Calculated properties

[rev-vdW-DF2] amorphous SiO2 with 4.1 OH per nm², band of the bend of OH bonded to Si (the higher in wavenumber of 2 such; one mode per cell) at the reacting site after the step O-H* + Si(nPr)(OMe)3 → O-Si(OMe)3* + C3H8, 1.5 nm² cell (remark: not checked against measurements; one small patch, and a learned potential made the glass; the product may have lower forms): IR intensity per cell from the dynamic dipole normal to the surface = 28 km/mol
[rev-vdW-DF2] α-Al₂O₃(0001) surface without adsorbates, band of the C-H stretch of CH3 bonded to N (the higher in wavenumber of 2 such; 2 modes per cell) at the reacting site after the step SiMe2(NMe2)2 → SiMe2(NMe2)* + NMe2*, cell area 1.4 nm² (remark: not checked against measurements; other bonds also changed, which the equation doesn't show; the product may have lower forms): IR intensity per cell from the dynamic dipole normal to the surface = 6.9 km/mol
[GGA-PBEsol] amorphous InGaZnO4 with 6.9 OH per nm², band of the Si-O stretch of O bonded to Ga and Si (one mode per cell) at the reacting site after the step O-H* + Si2Cl6 → O-Si(SiCl3)Cl2* + HCl (SiCl3 = trichlorosilyl), 1.2 nm² cell (remark: not checked against measurements; one small patch, and a learned potential made the glass; the product may have lower forms; rough, from few k-points): infrared intensity per cell, sum of the two in-plane polarizations = 460 km/mol
[GGA-PBEsol] Ge(100)-(2×1):H,OH (one of each per dimer, OH at the same end of every dimer in a row), band of the antisymmetric Si-C stretch of CH3 bonded to Si (mixed with the rock of CH3 bonded to Si; one mode per cell) at the reacting site after the step O-H* + SiMe3(NMe2) → O-SiMe3* + HNMe2, cell area 1.3 nm² (remark: not checked against measurements; the product may have lower forms; rough, from few k-points): infrared intensity per cell, sum of the two in-plane polarizations = 0.3 km/mol